DFT results

| compound | symmetry | case | functional | mean transverse strain [%] |
|---|---|---|---|---|
| ordered MoS₀.₂₅Te₁.₇₅ | P3m1 | [0001] axis strained uniaxially by -1% | r2SCAN+rVV10 | 0.074 |